crystal	case	theory	ionization energy [eV]
xenotime-type scandium arsenate	(100) surface plane	DFT-r2SCAN	8.03